DFT results

| crystal | case | method | shortest C–Ru bond length between adsorbate and surface [Å] | shortest O–Ru bond length between adsorbate and surface [Å] | r_max(C–H), adsorbate-internal bonds [Å] | C–O bond length in the adsorbate [Å] | O–H bond length in the adsorbate [Å] |
|---|---|---|---|---|---|---|---|
| CH₂OH* on hfac-precovered Ru(0001) (1.3 hfac/nm²) | 1.59 nm² cell, hfac: hexafluoroacetylacetonate | rev-vdW-DF2 | 2.16 | 2.18 | 1.14 | 1.46 | 0.99 |